MoCuAl [Fmmm, no. 69]; SevenNet-0 (machine-learned potential) (remark: doubtful: it relaxed to a cell whose proportions differ from the given one's by over 8%); volume: 14.9 Å³/atom
NiSn2 [Fm-3m]; HSE06 hybrid DFT; volume: 19.9 Å³/atom
TaNi$_{2}$Si$_{2}$ [I4/mmm, no. 139]; AM05; volume: 12.5 Å³/atom
NbAl$_{2}$Mn$_{3}$ [P4/mmm, no. 123]; DFT (PBEsol); volume: 13.0 Å³/atom
InAl$_{4}$BAs$_{6}$ [P3m1, no. 156]; r2SCAN meta-GGA; volume: 22.3 Å³/atom
MgCd$_{2}$Te$_{3}$ [P-3m1, no. 164]; PET-OMat-S (machine-learned potential); volume: 28.2 Å³/atom
Ti$_{4}$Fe [I4/m, no. 87], pressure: 6 GPa; MACE-MPA-0 (machine-learned potential); volume: 14.7 Å³/atom
CrIr$_{3}$ [R-3m, no. 166]; MACE-MPA-0 (machine-learned potential); volume: 14.0 Å³/atom